Computed values

* In$_{3}$Ga$_{3}$P$_{5}$As in P3m1: optB88-vdW (remark: doubtful: it includes the strain energy of another functional's geometry) energy of formation -0.27 eV per atom
* Co$_{4}$Pd$_{4}$PtCu$_{4}$ in I4/m: PET-OMat-S (machine-learned potential) energy of formation 0.04 eV per atom